Calculated properties

GGA-PBEsol predicts that orthorhombic Fe₂TlTe₃ (Cmcm) has a formation energy from the elements of -0.02 eV per atom. GGA-PBEsol predicts that CrGa3 (I4/mmm) (remark: not the ground state) has a formation energy from the elements of 0.03 eV per atom. rSCAN gives hexagonal SrCuBi (P6̄m2) (remark: doubtful: it includes the strain energy of another functional's geometry) a formation energy from the elements of -0.60 eV per atom. TM gives hexagonal SnC (P6̄m2) (remark: doubtful: it includes the strain energy of another functional's geometry) a formation energy from the elements of 1.39 eV per atom. HSE gives tetragonal MgTi₂Pt₉ (P4/mmm) a formation energy from the elements of -0.95 eV per atom. r²SCAN gives orthorhombic Zr₂Sc₄FeAs₂ (Amm2) a formation energy from the elements of -0.71 eV per atom. MACE-MPA-0 (machine-learned potential) predicts that tetragonal Sn₂ZrPbO₆ (P4mm) has a formation energy from the elements of -2.02 eV per atom. SCAN+rVV10 gives rhombohedral InGaAl₅P₇ (R3m) (remark: doubtful: it includes the strain energy of another functional's geometry) a formation energy from the elements of -0.62 eV per atom. RPA@r2SCAN predicts that rhombohedral PbB₂SnO₆ (R3̄) has a formation energy from the elements of -2.17 eV per atom. MACE-MPA-0 (machine-learned potential) predicts that rhombohedral Mg₆S₃Se₂Te (R3m) has a formation energy from the elements of -1.25 eV per atom. r²SCAN predicts that hexagonal CrB (P6₃/mmc) has a formation energy from the elements of 0.25 eV per atom. Experimentally, CrB (Cmcm) has a formation enthalpy of -75.3 kJ/mol, or -0.39 eV/atom (298.15 K). mBEEF predicts that monoclinic C₂N₄O₄Te₃ (C2/c) (remark: doubtful: it includes the strain energy of another functional's geometry) has a formation energy from the elements of 0.36 eV per atom. DFT-LDA predicts that tetragonal NiZr₄N₅ (I4/m) (remark: doubtful: it includes the strain energy of another functional's geometry) has a formation energy from the elements of -1.89 eV per atom. GGA-PBEsol predicts that tetragonal Pb₂ZrSnO₆ (P4/mmm) has a formation energy from the elements of -2.00 eV per atom. r²SCAN predicts that monoclinic Sc₄SnSbTe₂ (P2/m) has a formation energy from the elements of -1.16 eV per atom. HSE06+D3(BJ) gives monoclinic TiAsTe₄ (P2/m) (remark: doubtful: it includes the strain energy of another functional's geometry) a formation energy from the elements of -0.32 eV per atom.